* gaseous GeH2(SMe2), name: (dimethyl sulfide)dihydridogermanium: binary-encounter-Bethe (BEB) theory on G0W0 levels//ωB97X-D3(BJ) (remark: this method missed its lab check) peak total electron-impact ionisation cross-section 15.5 Å²
* gaseous RuOBr4, name: tetrabromooxoruthenium: binary-encounter-Bethe (BEB) theory on G0W0 levels//ωB97X-D3(BJ) (remark: not checked against measurements) peak total electron-impact ionisation cross-section 23.5 Å², electron kinetic energy at the ionisation cross-section peak (E_peak) 66 eV
* gaseous TiCl3(NEt2), name: trichloro(diethylamido)titanium: binary-encounter-Bethe (BEB) theory on G0W0 levels//ωB97X-D3(BJ) (remark: not checked against measurements) peak total electron-impact ionisation cross-section 27.4 Å², electron kinetic energy at the ionisation cross-section peak (E_peak) 72 eV
* gaseous ScCl3(CO), name: carbonyltrichloroscandium: binary-encounter-Bethe (BEB) theory on G0W0 levels//ωB97X-D3(BJ) (remark: not checked against measurements) peak total electron-impact ionisation cross-section 16.3 Å², electron kinetic energy at the ionisation cross-section peak (E_peak) 72 eV
* gaseous Mn(EtCp)(OH), name: (ethylcyclopentadienyl)(hydroxo)manganese: binary-encounter-Bethe (BEB) theory on G0W0 levels//ωB97X-D3(BJ) (remark: not checked against measurements) peak total electron-impact ionisation cross-section 23.3 Å², electron kinetic energy at the ionisation cross-section peak (E_peak) 78 eV
* gaseous CoF(CO)3, name: tricarbonylfluorocobalt: binary-encounter-Bethe (BEB) theory on G0W0 levels//ωB97X-D3(BJ) (remark: not checked against measurements; a ground state's spin is unsure) peak total electron-impact ionisation cross-section 13.7 Å², electron kinetic energy at the ionisation cross-section peak (E_peak) 106 eV
* gaseous iPr-fmd, name: the neutral radical of the N,N'-diisopropylformamidinato ligand: binary-encounter-Bethe (BEB) theory on G0W0 levels//ωB97X-D3(BJ) (remark: this method missed its lab check) peak total electron-impact ionisation cross-section 23.8 Å²
* gaseous InMe3(py), name: trimethyl(pyridine)indium: binary-encounter-Bethe (BEB) theory on G0W0 levels//ωB97X-D3(BJ) (remark: this method missed its lab check) peak total electron-impact ionisation cross-section 28.4 Å²
* gaseous pyrimidine: binary-encounter-Bethe (BEB) theory on G0W0 levels//ωB97X-D3(BJ) (remark: this method missed its lab check) peak total electron-impact ionisation cross-section 12.3 Å²
* gaseous Cr(CO)4(SMe2), name: tetracarbonyl(dimethyl sulfide)chromium: binary-encounter-Bethe (BEB) theory on Hartree-Fock orbitals with an ωB97M-V threshold (remark: not checked against measurements; its ionization threshold is unsure) peak total electron-impact ionisation cross-section 23.3 Å², electron kinetic energy at the ionisation cross-section peak (E_peak) 88 eV
* gaseous SnH2F2, name: difluorodihydridotin: binary-encounter-Bethe (BEB) theory on G0W0 levels//ωB97X-D3(BJ) (remark: this method missed its lab check) peak total electron-impact ionisation cross-section 6.36 Å²
* gaseous ZnEt(OSiMe3), name: ethyl(trimethylsiloxo)zinc: binary-encounter-Bethe (BEB) theory on G0W0 levels//ωB97X-D3(BJ) (remark: this method missed its lab check) peak total electron-impact ionisation cross-section 23.4 Å²
* gaseous ZrF, name: zirconium monofluoride: binary-encounter-Bethe (BEB) theory on G0W0 levels//ωB97X-D3(BJ) (remark: not checked against measurements; a ground state's spin is unsure) peak total electron-impact ionisation cross-section 7.52 Å², electron kinetic energy at the ionisation cross-section peak (E_peak) 56 eV
* gaseous TaF5(OMe2), name: (dimethyl ether)pentafluorotantalum: binary-encounter-Bethe (BEB) theory on G0W0 levels//ωB97X-D3(BJ) (remark: not checked against measurements) peak total electron-impact ionisation cross-section 16.8 Å², electron kinetic energy at the ionisation cross-section peak (E_peak) 103 eV
* gaseous GeF2, name: difluorogermylene: binary-encounter-Bethe (BEB) theory on G0W0 levels//ωB97X-D3(BJ) (remark: this method missed its lab check) peak total electron-impact ionisation cross-section 5.33 Å²
* gaseous Hacac, name: acetylacetone (enol): binary-encounter-Bethe (BEB) theory on G0W0 levels//ωB97X-D3(BJ) (remark: this method missed its lab check) peak total electron-impact ionisation cross-section 15.7 Å²
* gaseous Ru(dmbd), name: (2,3-dimethylbutadiene)ruthenium: binary-encounter-Bethe (BEB) theory on G0W0 levels//ωB97X-D3(BJ) (remark: not checked against measurements) peak total electron-impact ionisation cross-section 26.6 Å², electron kinetic energy at the ionisation cross-section peak (E_peak) 68 eV
* gaseous HfCp2Me, name: bis(cyclopentadienyl)(methyl)hafnium: binary-encounter-Bethe (BEB) theory on G0W0 levels//ωB97X-D3(BJ) (remark: not checked against measurements) peak total electron-impact ionisation cross-section 33.8 Å², electron kinetic energy at the ionisation cross-section peak (E_peak) 68 eV
* gaseous ZnMe(iBu), name: isobutyl(methyl)zinc: binary-encounter-Bethe (BEB) theory on Hartree-Fock orbitals with an ωB97M-V threshold (remark: this method missed its lab check) peak total electron-impact ionisation cross-section 16.6 Å²
* gaseous BBr2, name: boron dibromide: binary-encounter-Bethe (BEB) theory on Hartree-Fock orbitals with an ωB97M-V threshold (remark: this method missed its lab check) peak total electron-impact ionisation cross-section 9.59 Å²
* gaseous TiCl2(NH3), name: amminedichlorotitanium: binary-encounter-Bethe (BEB) theory on G0W0 levels//ωB97X-D3(BJ) (remark: not checked against measurements) peak total electron-impact ionisation cross-section 14.8 Å², electron kinetic energy at the ionisation cross-section peak (E_peak) 69 eV
* gaseous B(OH2), name: aquaboron: binary-encounter-Bethe (BEB) theory on Hartree-Fock orbitals with an ωB97M-V threshold (remark: this method missed its lab check) peak total electron-impact ionisation cross-section 5.39 Å²
* gaseous Mo(CO)4(PH3), name: tetracarbonyl(phosphine)molybdenum: binary-encounter-Bethe (BEB) theory on G0W0 levels//ωB97X-D3(BJ) (remark: not checked against measurements) peak total electron-impact ionisation cross-section 23.7 Å², electron kinetic energy at the ionisation cross-section peak (E_peak) 78 eV
* gaseous TiMeF, name: fluoro(methyl)titanium: binary-encounter-Bethe (BEB) theory on G0W0 levels//ωB97X-D3(BJ) (remark: not checked against measurements) peak total electron-impact ionisation cross-section 8.93 Å², electron kinetic energy at the ionisation cross-section peak (E_peak) 80 eV
* gaseous PtBr4, name: platinum tetrabromide: binary-encounter-Bethe (BEB) theory on G0W0 levels//ωB97X-D3(BJ) (remark: not checked against measurements; a ground state's spin is unsure) peak total electron-impact ionisation cross-section 23.6 Å², electron kinetic energy at the ionisation cross-section peak (E_peak) 62 eV
* gaseous GeCl(NH2)2, name: diamidochlorogermanium: binary-encounter-Bethe (BEB) theory on Hartree-Fock orbitals with an ωB97M-V threshold (remark: this method missed its lab check) peak total electron-impact ionisation cross-section 11.3 Å²
* gaseous AsMe2(NEtMe), name: (ethylmethylamino)dimethylarsine: binary-encounter-Bethe (BEB) theory on G0W0 levels//ωB97X-D3(BJ) (remark: this method missed its lab check) peak total electron-impact ionisation cross-section 22.4 Å²
* gaseous AsS, name: arsenic monosulfide: binary-encounter-Bethe (BEB) theory on G0W0 levels//ωB97X-D3(BJ) (remark: this method missed its lab check) peak total electron-impact ionisation cross-section 8.28 Å²
* gaseous GeI, name: iodogermylidyne radical: binary-encounter-Bethe (BEB) theory on G0W0 levels//ωB97X-D3(BJ) (remark: this method missed its lab check) peak total electron-impact ionisation cross-section 10.3 Å²
* gaseous BBr3(OMe2), name: tribromo(dimethyl ether)boron: binary-encounter-Bethe (BEB) theory on Hartree-Fock orbitals with an ωB97M-V threshold (remark: this method missed its lab check) peak total electron-impact ionisation cross-section 20.5 Å²
* gaseous HfCl3Br, name: bromotrichlorohafnium: binary-encounter-Bethe (BEB) theory on G0W0 levels//ωB97X-D3(BJ) (remark: not checked against measurements) peak total electron-impact ionisation cross-section 17.9 Å², electron kinetic energy at the ionisation cross-section peak (E_peak) 68 eV
* gaseous NHF2, name: difluoroamine: binary-encounter-Bethe (BEB) theory on Hartree-Fock orbitals with an ωB97M-V threshold (remark: this method missed its lab check) peak total electron-impact ionisation cross-section 4.02 Å²